{"formula": "amorphous Ga-Zn oxide (Ga:Zn = 1:5)", "case": "O atom (bonded to 4 Zn; 2.38 Å from the defect) at interstitial H (charge -1; as a hydroxyl; nearest metals Zn at 2.2 Å, Zn at 2.4 Å, Zn at 2.4 Å, Zn at 2.4 Å and Zn at 2.8 Å)", "xc": "HSE06 on r2SCAN geometries", "remark": "such values missed their lab check; a learned potential made the glass; it may ionize in a larger cell; metals trap two of the electrons, and in HSE06 such forms are almost never as stable as charge +1; includes a lasting rearrangement of the glass; the sign means little, as η is near 1", "quadrupole coupling C_Q of ¹⁷O [MHz]": -1.30}
{"formula": "diamond-cubic Ge", "sg": "Fd-3m", "case": "Ga on Ge's site next to a vacancy of Ge, at the measured lattice, charge 0, spin 1/2, about Cs symmetry, nucleus: Ge with 4 Ge at 2.45 to 2.48 Å, 5.91 Å from the atom with the most spin, mean of 2 alike", "xc": "r2SCAN on HSE06 geometries", "remark": "sensitive to the k-mesh; rough, as it's sensitive to the k-mesh; the isotropic part lacks core polarization", "isotropic ⁷³Ge hyperfine coupling a [MHz]": -17.8, "axial ⁷³Ge hyperfine coupling b (A∥ = a + 2b) [MHz]": -1.43}
{"formula": "formation of cyclo[CH2CH2CH2CH2CH]* and H* from cyclo[CH2CH2CH2CH2CH2]* on the Rh(100) facet", "xc": "harmonic transition-state theory on r2SCAN+rVV10//rev-vdW-DF2", "remark": "the same calculation in rev-vdW-DF2 missed its lab check on barriers", "log10 of the forward rate constant in s⁻¹ (200 °C)": 9.4, "log10 of the forward rate constant in s⁻¹ (300 °C)": 10.0, "log10 of the forward rate constant in s⁻¹ (400 °C)": 10.4, "log10 of the backward rate constant in s⁻¹ (300 °C, per site at unit coverages)": 6.8, "log10 of the reaction probability per collision from the gas (300 °C)": 0.0}
{"formula": "O vacancy with added S near the amorphous Al2O3/amorphous InGa3Zn2O8 interface", "case": "0.7 Å into the amorphous Al2O3 from interface 1", "xc": "HSE06 hybrid DFT", "remark": "one site in one model; a metastable level; the defect moves or rebonds away from this site; includes a wider rearrangement of the stack; an unsure charge correction; its depth differs with its charge; this method missed its lab check", "transition level above valence band of amorphous InGa3Zn2O8 (+4/+3) [eV]": 1.24}
{"formula": "beta-Si3N4", "sg": "P63/m", "case": "Pb on Si's site, neutral, 1e20 defects/cm³, averaged over directions", "xc": "r2SCAN + T-matrix and Boltzmann transport", "remark": "this method missed its lab check; this method makes the pure crystal's conductivity far too high", "lattice thermal conductivity at 300 K (with only the defect's mass change) [W/(m K)]": 65.0, "lattice thermal conductivity at 300 K (with only the defect's force-constant change) [W/(m K)]": 98.2}
{"formula": "hydroxylated α-Al2O3(0001), with 15.3 bridging OH per nm²", "case": "band of the Si-O stretch of O bonded to two Al and Si (one mode per cell) at the reacting site after the step O-H* + SiMe2(NMe2)2 → O-SiMe2(NMe2)* + HNMe2, 1.4 nm² cell", "xc": "GGA-PBEsol", "remark": "such values missed their lab check in r2SCAN+rVV10; the product may have lower forms", "harmonic wavenumber [cm-1]": 896}
{"formula": "α-quartz silicon dioxide", "sg": "P3_221", "case": "defect pair of B on the Si site and Sn on the Si site, in its lowest form at each charge", "xc": "HSE06 hybrid DFT", "remark": "not checked against measurements", "change in formation energy at a hydrostatic volume change of -1.5% (charge -1, Fermi level at the valence band top) [meV]": -7, "change in formation energy at a hydrostatic volume change of +1.5% (charge -1, Fermi level at the valence band top) [meV]": 8, "change in formation energy at -2% biaxial strain in the (001) plane (charge -1, Fermi level at the valence band top) [meV]": 11, "change in formation energy at +2% biaxial strain in the (001) plane (charge -1, Fermi level at the valence band top) [meV]": -14, "change in formation energy at -1% strain under uniaxial stress along [100] in the most favourable orientation (charge -1, Fermi level at the valence band top) [meV]": -38, "change in formation energy at +1% strain under uniaxial stress along [100] in the most favourable orientation (charge -1, Fermi level at the valence band top) [meV]": -40}
{"formula": "B diffusion along the coincidence interface of Ru(0001) with Si-terminated 3C-SiC(111)", "case": "matched at 4:3 surface cells, rotated by 30°, SiC strained by 1.4% and 1.4%", "xc": "GGA-PBEsol", "remark": "the same calculation in r2SCAN missed its lab check; an idealized interface", "migration barrier of the interstitial B (along [2-1-10]) [eV]": 2.31, "migration barrier of the interstitial B (along [01-10]) [eV]": 2.31}